r²SCAN+rVV10 predicts that polar orthorhombic (Pca21) ZrO2 with Sc on 12.5% of the cation sites and compensating vacancies on 3.12% of the O sites ((001) film at 0% biaxial strain, one quasi-random Zr28Sc4O62 cell) has a Z*(Sc), mean of 3.96 e, a Z*(Zr), mean of 5.32 e and a Z*(O), mean of -2.66 e.